DFT results

Task: estimate the PET-OMat-S (machine-learned potential) result for monoclinic Zn5S3Te2 in C2 (uniaxially strained by +3% along [010]).
Answer: lowest q = 0 optical phonon frequency ν_opt (minus sign if imaginary) 70.22 cm^-1